Calculations on NbPdTe2 (P21/c, No. 14) with r²SCAN+rVV10 yield a volume of 24.5 Å³/atom.
With r²SCAN+rVV10, we obtain for WMn2B (Cmcm) an E_form of -0.23 eV atom⁻¹.
With r²SCAN+rVV10, we obtain for Te4O9 (R-3) an E_exf of 31.7 meV/Å².
Calculations on La2YAs2 (R-3m, No. 166) with r2SCAN yield a volume of 31.0 Å³/atom.
Calculations on Gd3ScTa12O36 (Cm) with HSE06 yield a calculated band-gap energy of 4.90 eV.
Calculations on SbPO4 (P21/m, No. 11) (scheme: MBD-FI, parts: layers) with HSE06+MBD-FI (on r²SCAN+rVV10's structures) yield a HSE06+MBD-FI exfoliation energy of 23.0 meV/Å².
With r2SCAN, we obtain for the (001) face of neodymium orthoferrite (NdFeO3) a surface energy σ of 1.35 J m-2.
With r2SCAN, we obtain for ordered Hg0.5Zn0.5GeAs2 (I-4, No. 82) a density ρ of 6.17 g/cm3, an energy above the convex hull of competing phases of 32 meV atom⁻¹ and a cohesive energy (E_coh) of 2.75 eV atom⁻¹.
With LDA, we obtain for BaPt3Ga2 (P6/mmm, No. 191) a total magnetic moment per atom of 0.00 μ_B/atom.
With PBEsol, we obtain for the HfRh3B (210) surface (Pm-3m, No. 221) a work function of 4.21 eV.
With learned potential, on a structure that it relaxed and DFT didn't, we obtain for the Ti4TaN4 (001) surface (I4/m, No. 87) a MLIP adsorption energy of H (MLIP-relaxed structure, no DFT relaxation) of -0.52 eV, a MLIP adsorption energy of N (MLIP-relaxed structure, no DFT relaxation) of -2.93 eV and an adsorption energy of N2 predicted by a machine-learned interatomic potential on its own optimized structure, with no DFT optimization of -1.20 eV.
Calculations on ordered W0.5Mo0.5C (Pmm2, No. 25) with r2SCAN yield a volume of 10.4 Å³/atom.
With r2SCAN, we obtain for the ScRhSi2 (110) surface (Pnma, No. 62) a work function of 4.13 eV.
Calculations on Mg2TiRh3 (P-3m1) with r2SCAN yield a total magnetic moment per atom of 0.00 μ_B/atom.
With DD-r²SCANH with spin-orbit coupling, we obtain for CuAuGa2O4 (P-6m2, No. 187) a DD-r2SCANH minimum direct gap minus fundamental gap of 1.33 eV.
Calculations on the Bi2MgO6 (201) surface (P42/mnm, No. 136) with r2SCAN yield a surface energy σ of 1.03 J m-2.
With r2SCAN, we obtain for Ce2Ni3Si5 (Ibam, No. 72) a density ρ of 6.34 g/cm3, an energy above the convex hull of competing phases of -9 meV atom⁻¹, a cohesive energy (E_coh) of 5.31 eV atom⁻¹ and a density of states at the Fermi level of 0.64 per eV per atom.
In the lab, Zn2SiO4 (R-3) shows a formation enthalpy of -1644 kJ/mol. With r²SCAN+rVV10, we obtain for Zn2SiO4-II an E_form of -2.28 eV atom⁻¹.
Calculations on the (102) surface of AgCd2InSe4 (I-42m) (slab: large) with the study of adsorption in HSE06 (starting from r²SCAN+rVV10's structures) (remark: at this coverage) yield a HSE06-calculated hydrogen adsorption energy ΔE_H of 0.87 eV.
Calculations on a neutral Mn-site vacancy in MnGa2O4 (Fd-3m, No. 227) with r²SCAN+U yield a change in total cell magnetization due to one vacancy of 3 μ_B.
Calculations on Cs2Zn3S4 (Ibam, No. 72) with derived from HSE06, and from the study of self-trapping (r²SCAN, with the carrier's self-interaction removed), with any spin-orbit correction yield a calculated energy gap, corrected for any spin-orbit coupling, minus the depth of the self-trapped hole (STH) state measured from the VBM of 3.01 eV.
With r2SCAN, we obtain for the Ti6AlSb (210) surface (Pm-3, No. 200) a work function of 3.93 eV.
With LDA, we obtain for MgPt5 (Cmmm, No. 65) (compare: elements) a volume in the local-density approximation of 14.65 Å³/atom and a LDA formation energy of -0.415 eV atom⁻¹.
Calculations on Ag7Cd (Fm-3m, No. 225) with r2SCAN yield an E_form of -0.02 eV atom⁻¹.